First-principles data

| formula | space group | theory | remark | total magnetic moment per atom [Bohr magnetons per atom] |
|---|---|---|---|---|
| Rb2SnBr4Cl2 | I4/mmm | HSEsol | - | 0.00 |
| Mn6PtAu2 | Immm | DFT-r2SCAN | - | 0.00 |
| lithium lanthanum cobalt oxide LiLa4CoO8 | Cmmm | r²SCAN+U | - | 0.00 |
| samarium lutetium molybdenum telluride Sm3Lu3MoTe2 | P-62m | DFT-r2SCAN | 4f moments left out | 0.00 |